Computed values

compound & symmetry & functional & theoretical least direct gap [eV] & theoretical band gap with spin-orbit coupling [eV] \\
\hline
triclinic C$_{14}$H$_{12}$O$_{8}$S$_{4}$ & P-1, no. 2 & HSE06 & 1.59 & 1.58 \\